DFT results

- (10$\bar{1}$0)-oriented hexagonal NaBaBi surface [P$\bar{6}$2m], 22.3 Å film: HSE06@PBE electron affinity χ 2.18 eV
- (100)-oriented tetragonal ordered SrZr$_{0.5}$Ti$_{0.5}$O$_3$ surface [I4/m], 11.2 Å film: PET-MAD-S 1.6+D3(BJ) (machine-learned potential) surface energy σ 1.43 J/m²
- Tl9Sb2AsS9 [P3m1]: DFT (PBE) average electron effective mass 0.56 m₀
- monoclinic Hf$_2$ZrS$_4$Se$_2$ [C2/m]: PBE+D3(BJ) theoretical band-gap energy 0.54 eV
- Hf2CoNi3Si4 [Cm], (010) surface, 7.4 Å film: DFT (PBEsol) (remark: doubtful: the cells may differ in a second way, such as a distortion that only some of them made, so their differences needn't come from the stated change) average nearest-neighbor distance 2.305 Å, film thickness t from the outermost nuclear positions 6.056 Å, smallest interatomic separation 2.176 Å
- trigonal ordered WS$_{0.5}$Se$_{1.5}$ [P3m1], neutral S$_\text{Se}$ center (site 3 of 3), 24-atom cell: PBE+D3(BJ) average outward displacement of the defect's nearest neighbors -0.023 Å, largest atomic shift in the host crystal 0.023 Å
- tetragonal MgTaNbO$_6$ [P4$_2$nm]: SCAN theoretical largest energy gap near the Fermi level 2.811 eV, theoretical electronic gap between occupied and empty levels 2.811 eV
- (001)-oriented tetragonal Fe$_3$Co$_2$ surface [I4/mmm], 21.1 Å film: DFT (PBEsol) average nearest-neighbor distance 2.413 Å, film thickness t from the outermost nuclear positions 19.56 Å, smallest interatomic separation 2.386 Å